a single Al adatom on Ir(111) by r2SCAN+rVV10 => nearest-neighbor Ir distance at the saddle point of the minimum-barrier hop 2.38 angstrom, elevation above the unadsorbed surface's outermost atom at the activated state of the easiest hop 1.93 angstrom, q_Bader at the saddle point of the easiest hop 1.35 e, adatom spin moment magnitude (Hirshfeld) at the lowest-barrier hopping saddle point 0.22 μ_B